{"formula": "UCuO4", "sg": "P21/c, monoclinic", "xc": "r²SCAN", "electron density of states mass [m_e]": 4.9, "effective density of conduction states at 300 K [per cm³]": 2.7e+20, "distance to the next conduction band of its spin [eV]": 0.07, "hole mass [m_e]": 4.1, "hole density of states mass [m_e]": 4.9, "effective density of valence states at 300 K [per cm³]": 2.7e+20}
{"formula": "C6H14O6", "sg": "P21", "xc": "r2SCAN+rVV10", "electron density of states mass [m_e]": 3.3, "effective density of conduction states at 300 K [per cm³]": 1.5e+20, "distance to the next conduction band [eV]": 0.00, "hole mass [m_e]": 4.5, "hole density of states mass [m_e]": 5.7, "effective density of valence states at 300 K [per cm³]": 3.4e+20}
{"formula": "TcCu2I6", "sg": "R-3, rhombohedral", "xc": "r2SCAN+rVV10", "electron density of states mass [m_e]": 2.2, "effective density of conduction states at 300 K [per cm³]": 8.5e+19, "distance to the next conduction band of its spin [eV]": 0.04, "hole mass [m_e]": 0.88, "hole density of states mass [m_e]": 1.9, "effective density of valence states at 300 K [per cm³]": 6.8e+19}
{"formula": "Cu2Ca3O5", "sg": "Immm, orthorhombic", "xc": "r²SCAN", "electron density of states mass [m_e]": 7.8, "effective density of conduction states at 300 K [per cm³]": 5.4e+20, "distance to the next conduction band of its spin [eV]": 0.87, "hole mass [m_e]": 1.1, "hole density of states mass [m_e]": 5.8, "effective density of valence states at 300 K [per cm³]": 3.5e+20}
{"formula": "C4H10SeSn", "sg": "P21/c, monoclinic", "xc": "r2SCAN+rVV10", "electron density of states mass [m_e]": 2.5, "effective density of conduction states at 300 K [per cm³]": 1e+20, "distance to the next conduction band [eV]": 0.10, "hole mass [m_e]": 2.3, "hole density of states mass [m_e]": 3.4, "effective density of valence states at 300 K [per cm³]": 1.6e+20}
{"formula": "GdCaLiSe3", "sg": "C2/m, monoclinic", "xc": "r²SCAN", "electron density of states mass [m_e]": 0.50, "effective density of conduction states at 300 K [per cm³]": 8.7e+18, "distance to the next conduction band of its spin [eV]": 0.70, "hole mass [m_e]": 0.77, "hole density of states mass [m_e]": 1.5, "effective density of valence states at 300 K [per cm³]": 4.6e+19}
{"formula": "ZnGdFrTe3", "sg": "Cmcm, orthorhombic", "xc": "r2SCAN+rVV10", "electron density of states mass [m_e]": 1.4, "effective density of conduction states at 300 K [per cm³]": 4.1e+19, "distance to the next conduction band of its spin [eV]": 0.03, "hole mass [m_e]": 0.52, "hole density of states mass [m_e]": 0.90, "effective density of valence states at 300 K [per cm³]": 2.1e+19}
{"formula": "EuFr3F6", "sg": "R-3m, rhombohedral", "xc": "r²SCAN", "electron density of states mass [m_e]": 17, "effective density of conduction states at 300 K [per cm³]": 1.7e+21, "distance to the next conduction band of its spin [eV]": 3.19, "distance to the conduction bottom of the other spin [eV]": 3.27, "hole density of states mass [m_e]": 26, "effective density of valence states at 300 K [per cm³]": 3.3e+21}
{"formula": "KAs2", "sg": "C2/m, monoclinic", "xc": "r2SCAN+rVV10", "electron density of states mass [m_e]": 0.26, "effective density of conduction states at 300 K [per cm³]": 3.3e+18, "distance to the next conduction band [eV]": 0.35, "hole mass [m_e]": 0.57, "hole density of states mass [m_e]": 0.92, "effective density of valence states at 300 K [per cm³]": 2.2e+19}
{"formula": "MgCuNaSe2", "sg": "P2/c, monoclinic", "xc": "r²SCAN", "electron density of states mass [m_e]": 0.54, "effective density of conduction states at 300 K [per cm³]": 9.9e+18, "distance to the next conduction band [eV]": 0.07, "hole mass [m_e]": 1.2, "hole density of states mass [m_e]": 1.8, "effective density of valence states at 300 K [per cm³]": 5.9e+19}
{"formula": "Rb2TlPaF8", "sg": "I-4m2", "xc": "r²SCAN", "electron density of states mass [m_e]": 49, "effective density of conduction states at 300 K [per cm³]": 8.7e+21, "distance to the next conduction band [eV]": 0.00, "hole mass [m_e]": 4.2, "hole density of states mass [m_e]": 6.8, "effective density of valence states at 300 K [per cm³]": 4.4e+20}
{"formula": "PuCrSr2O6", "sg": "P-1, triclinic", "xc": "r2SCAN+U", "electron density of states mass [m_e]": 12, "effective density of conduction states at 300 K [per cm³]": 1e+21, "distance to the next conduction band of its spin [eV]": 0.30, "hole mass [m_e]": 7.8, "hole density of states mass [m_e]": 10, "effective density of valence states at 300 K [per cm³]": 7.9e+20}
{"formula": "Lu2BaO4", "sg": "Cmcm, orthorhombic", "xc": "r²SCAN", "electron density of states mass [m_e]": 0.61, "effective density of conduction states at 300 K [per cm³]": 1.2e+19, "distance to the next conduction band [eV]": 0.40, "hole mass [m_e]": 4.3, "hole density of states mass [m_e]": 7.4, "effective density of valence states at 300 K [per cm³]": 5.1e+20}
{"formula": "ThGaKCl6", "sg": "P-31c, trigonal", "xc": "r2SCAN+rVV10", "electron density of states mass [m_e]": 5.5, "effective density of conduction states at 300 K [per cm³]": 3.2e+20, "distance to the next conduction band [eV]": 0.00, "hole mass [m_e]": 1.1, "hole density of states mass [m_e]": 1.0, "effective density of valence states at 300 K [per cm³]": 2.7e+19}
{"formula": "Er2O2S", "sg": "P-3m1, trigonal", "xc": "r²SCAN", "electron density of states mass [m_e]": 1.1, "effective density of conduction states at 300 K [per cm³]": 2.7e+19, "distance to the next conduction band [eV]": 2.29, "hole mass [m_e]": 1.0, "hole density of states mass [m_e]": 2.9, "effective density of valence states at 300 K [per cm³]": 1.2e+20}
{"formula": "PdGeSbO6", "sg": "C2/c, monoclinic", "xc": "r²SCAN", "electron density of states mass [m_e]": 1.4, "effective density of conduction states at 300 K [per cm³]": 4.4e+19, "distance to the next conduction band of its spin [eV]": 0.57, "distance to the conduction bottom of the other spin [eV]": 0.25, "hole mass [m_e]": 1.6, "hole density of states mass [m_e]": 1.1}
{"formula": "C9H8Br2O3", "sg": "P21, monoclinic", "xc": "r2SCAN+rVV10", "electron density of states mass [m_e]": 4.5, "effective density of conduction states at 300 K [per cm³]": 2.4e+20, "distance to the next conduction band [eV]": 0.42, "hole mass [m_e]": 4.2, "hole density of states mass [m_e]": 4.2, "effective density of valence states at 300 K [per cm³]": 2.2e+20}
{"formula": "NpTlNaS3", "sg": "P21/m, monoclinic", "xc": "r2SCAN+rVV10", "electron density of states mass [m_e]": 9.9, "effective density of conduction states at 300 K [per cm³]": 7.8e+20, "distance to the next conduction band of its spin [eV]": 0.00, "hole mass [m_e]": 1.2, "hole density of states mass [m_e]": 2.5, "effective density of valence states at 300 K [per cm³]": 1e+20}
{"formula": "AgPdO(PO4)", "sg": "P-1", "xc": "r²SCAN", "electron density of states mass [m_e]": 5.9, "effective density of conduction states at 300 K [per cm³]": 3.6e+20, "distance to the next conduction band of its spin [eV]": 0.19, "hole mass [m_e]": 6.1, "hole density of states mass [m_e]": 7.4, "effective density of valence states at 300 K [per cm³]": 5e+20}
{"formula": "NaCuZrSe3", "sg": "Pnma", "xc": "r²SCAN", "electron density of states mass [m_e]": 2.6, "effective density of conduction states at 300 K [per cm³]": 1.1e+20, "distance to the next conduction band [eV]": 0.00, "hole mass [m_e]": 0.89, "hole density of states mass [m_e]": 2.2, "effective density of valence states at 300 K [per cm³]": 8.1e+19}
{"formula": "Cs2Ce2NpS6", "sg": "C2/m", "xc": "r2SCAN+rVV10", "electron density of states mass [m_e]": 14, "effective density of conduction states at 300 K [per cm³]": 1.3e+21, "distance to the next conduction band of its spin [eV]": 0.00, "distance to the conduction bottom of the other spin [eV]": 0.70, "hole mass [m_e]": 30, "hole density of states mass [m_e]": 10}
{"formula": "antifluorite Rb2Te", "sg": "Fm-3m", "xc": "r2SCAN+rVV10", "electron density of states mass [m_e]": 0.31, "effective density of conduction states at 300 K [per cm³]": 4.4e+18, "distance to the next conduction band [eV]": 2.44, "hole mass [m_e]": 8.6, "hole density of states mass [m_e]": 21, "effective density of valence states at 300 K [per cm³]": 2.5e+21}
{"formula": "CeCs2Cl6", "sg": "Fm-3m, cubic", "xc": "r2SCAN+rVV10", "electron density of states mass [m_e]": 40, "effective density of conduction states at 300 K [per cm³]": 6.3e+21, "distance to the next conduction band [eV]": 0.20, "hole mass [m_e]": 2.5, "hole density of states mass [m_e]": 9.6, "effective density of valence states at 300 K [per cm³]": 7.5e+20}
{"formula": "TlCsGeI4", "sg": "I4mm, tetragonal", "xc": "r2SCAN+rVV10", "electron density of states mass [m_e]": 0.81, "effective density of conduction states at 300 K [per cm³]": 1.8e+19, "distance to the next conduction band [eV]": 0.00, "hole mass [m_e]": 0.11, "hole density of states mass [m_e]": 0.43, "effective density of valence states at 300 K [per cm³]": 7.1e+18}
{"formula": "Fr2CaH4", "sg": "I4/mmm", "xc": "r²SCAN", "electron density of states mass [m_e]": 1.9, "effective density of conduction states at 300 K [per cm³]": 6.5e+19, "distance to the next conduction band [eV]": 0.85, "hole mass [m_e]": 1.1, "hole density of states mass [m_e]": 3.0, "effective density of valence states at 300 K [per cm³]": 1.3e+20}
{"formula": "FeLi4SbPo2O12", "sg": "P1, triclinic", "xc": "r²SCAN", "electron density of states mass [m_e]": 0.72, "effective density of conduction states at 300 K [per cm³]": 1.5e+19, "distance to the next conduction band of its spin [eV]": 0.50, "hole mass [m_e]": 7.3, "hole density of states mass [m_e]": 10, "effective density of valence states at 300 K [per cm³]": 8.1e+20}
{"formula": "C13H9Cl2NO3S", "sg": "P-1, triclinic", "xc": "r2SCAN+rVV10", "electron density of states mass [m_e]": 8.5, "effective density of conduction states at 300 K [per cm³]": 6.3e+20, "distance to the next conduction band [eV]": 0.01, "hole mass [m_e]": 15, "hole density of states mass [m_e]": 10, "effective density of valence states at 300 K [per cm³]": 8e+20}
{"formula": "MgRb2H2F2", "sg": "I4/mmm, tetragonal", "xc": "r²SCAN", "electron density of states mass [m_e]": 0.50, "effective density of conduction states at 300 K [per cm³]": 8.8e+18, "distance to the next conduction band [eV]": 1.90, "hole mass [m_e]": 1.6, "hole density of states mass [m_e]": 2.9, "effective density of valence states at 300 K [per cm³]": 1.2e+20}
{"formula": "TiSrCsBr6", "sg": "P1, triclinic", "xc": "r2SCAN+U+rVV10", "electron density of states mass [m_e]": 6.5, "effective density of conduction states at 300 K [per cm³]": 4.1e+20, "distance to the next conduction band of its spin [eV]": 0.03, "distance to the conduction bottom of the other spin [eV]": 0.66, "hole mass [m_e]": 6.7, "hole density of states mass [m_e]": 3.4}
{"formula": "RuAcLiH6", "sg": "P-6m2, hexagonal", "xc": "r²SCAN", "electron density of states mass [m_e]": 2.3, "effective density of conduction states at 300 K [per cm³]": 8.5e+19, "distance to the next conduction band [eV]": 2.34, "hole mass [m_e]": 1.9, "hole density of states mass [m_e]": 3.7, "effective density of valence states at 300 K [per cm³]": 1.8e+20}
{"formula": "Zn2Ba2FrF9", "sg": "R3m, rhombohedral", "xc": "r²SCAN", "electron density of states mass [m_e]": 0.47, "effective density of conduction states at 300 K [per cm³]": 8e+18, "distance to the next conduction band [eV]": 1.60, "hole mass [m_e]": 9.0, "hole density of states mass [m_e]": 25, "effective density of valence states at 300 K [per cm³]": 3.1e+21}
{"formula": "C12H10BrNO", "sg": "P-1, triclinic", "xc": "r2SCAN+rVV10", "electron density of states mass [m_e]": 5.4, "effective density of conduction states at 300 K [per cm³]": 3.1e+20, "distance to the next conduction band [eV]": 0.11, "hole mass [m_e]": 26, "hole density of states mass [m_e]": 18, "effective density of valence states at 300 K [per cm³]": 1.9e+21}